DFT results

A (001)-oriented surface of monoclinic cadmium diarsenide (P2₁/c) (12.3 Å thick layer) was studied in r2SCAN meta-GGA, where its electron affinity (EA) equals 4.79 eV.
Within MS0, a neutral Pd vacancy (next to 3 Ag and 9 Pd) in Pd4Ag (R-3m) (35-atom cell) is found to have an electronic DOS in a window of about ±0.4 eV centered on the Fermi energy of 1.288 states/eV per atom.
Within r2SCAN meta-GGA, a neutral V_Pd center (site 4 of 5) in tetragonal NbPd₁₂Sn₃ (P4/mmm) (32 atoms/cell) is found to have an average outward relaxation of the first-neighbor shell around the defect of -0.044 angstrom and a max. displacement of host atoms of 0.116 angstrom.
Nb substituting for Ti in corundum-type Ti2O3 (R-3c) (1 in 16) was studied in r2SCAN meta-GGA, where its electronic DOS in a window of about ±0.4 eV centered on the Fermi energy equals 0.529 states/eV per atom.
A Cl_P center in rhombohedral GeP₃Se₄Y₈ (R-3m) (1 out of 6) was studied in HSE06 hybrid DFT, where its electronic DOS in a window of about ±0.4 eV centered on the Fermi energy equals 0.287 states/eV per atom.
A (010)-oriented surface of monoclinic Cl₄HgIn₂Pb (C2/m) (4.3 Å thick layer) was studied in DFT (PBEsol), where its electron affinity (EA) equals 3.09 eV.
A S_Se center (site 2 of 3) in a sheet of ordered MoSe₁.₅Te₀.₅ (1 out of 18) was studied in HSE06 hybrid DFT (remark: doubtful), where its ionization potential (IP) equals 5.88 eV.
Within DFT (PBEsol), a neutral Fe_Ta center in cubic Fe₄InTa (F-43m) (24 atoms/cell) is found to have an average outward relaxation of the first-neighbor shell around the defect of -0.015 angstrom and a max. displacement of host atoms of 0.087 angstrom.
monoclinic Pt₃S₂Se₂Te₂ (C2/m) was studied in DFT (PBEsol), where its lowest optical phonon frequency at Γ (imaginary shown as negative) equals 46.95 1/cm.
Within r2SCAN meta-GGA, a neutral Gaᵢ center in tetragonal CuGa₄InSe₈ (P-42m) (28 atoms/cell) is found to have a max. displacement of host atoms of 1.676 angstrom.
A Sn_V center (site 1 of 2) in rhombohedral MgO₆V₂Zr (R3) (1 out of 8) was studied in r2SCAN+D3(BJ)-ATM, where its calculated maximum bandgap in the neighbourhood of the Fermi energy equals 0.565 eV and its calculated HOMO-LUMO energy gap ΔEHL equals 0.206 eV.
A neutral V_As center (site 2 of 3) in monoclinic As₃GaIn₅P₃ (Cm) (36 atoms/cell) was studied in LC-ωPBE (remark: doubtful), where its calculated maximum bandgap in the neighbourhood of the Fermi energy equals 4.109 eV, its calculated HOMO-LUMO energy gap ΔEHL equals 4.109 eV and its total spin moment ms of the cell equals 1 μB.
A neutral V_Pd center (next to 4 Mn and 8 Pd) in tetragonal AlMnPd₆ (P4/mmm) (32 atoms per supercell, pure elements as reference) was studied in r2SCAN meta-GGA, where its formation energy equals 1.67 eV.
Within AM05, a neutral Sb_As center (site 1 of 2) in trigonal As₂Ga₆PSb₃ (P3m1) (36 atoms per supercell, pure elements as reference) (remark: doubtful: it includes the strain energy of another functional's geometry) is found to have a formation energy of 0.41 eV.
Within r2SCAN meta-GGA, a Zn_Al center in hcp aluminum (1 out of 48) is found to have an electronic DOS in a window of about ±0.4 eV centered on the Fermi energy of 0.393 states/eV per atom.
Within r2SCAN meta-GGA, Sb substituting for Se in Al4C2SSe (I-4) (1 in 8) is found to have a total spin moment ms of the cell of 1 μB and a highest spin magnetic moment among all atomic sites of 0.250 μB.
A (001)-oriented surface of monoclinic MoN₃Y (C2/c) (11.5 Å thick layer) was studied in HSE06 hybrid DFT, where its calculated bandgap energy equals 2.44 eV.
A (11-20)-oriented surface of hexagonal CoFe₂Mn (P-6m2) (6.1 Å thick layer) was studied in vdW-DF-C09 (remark: doubtful), where its net magnetization equals 1.21 μB/atom.
Within r2SCAN+rVV10, a (010)-oriented surface of orthorhombic CuV₅ (Cmmm) (18.0 Å thick layer) is found to have a calculated bandgap energy of 0.00 eV.
Within PET-OMat-S (machine-learned potential), rhombohedral GeMn₃Nb₂ (R-3m) is found to have a bulk modulus K of 154 GPa.
Within PET-MAD-S 1.6 (machine-learned potential), Sr2BiF2 (I4/mmm) is found to have a Voigt–Reuss–Hill shear modulus of 21.69 GPa, a VRH Young's modulus of 56.22 GPa, a single-crystal elastic constant C11 of 66.28 GPa, a single-crystal elastic constant C12 of 39.08 GPa, a single-crystal elastic constant C13 of 31.00 GPa and a single-crystal elastic constant C33 of 78.60 GPa.
monoclinic Ni₃Pd (C2/m) was studied in DFT (PBEsol), where its bulk modulus K equals 218 GPa.
Within r2SCAN meta-GGA, AlGaPAs (I-4m2) (remark: doubtful: the cell and its end members may not have kept one structure) is found to have an energy relative to the composition-weighted average of Al₂PAs and Ga₂PAs in their P4/mmm forms of 10.10 meV per atom.
Within r2SCAN meta-GGA, a Pb_In center (site 1 of 2) in tetragonal Al₃In₄N₇ (I-4m2) (dopant: Pb, 25%) is found to have a calculated HOMO-LUMO energy gap ΔEHL of 0.000 eV and a calculated maximum bandgap in the neighbourhood of the Fermi energy of 0.224 eV.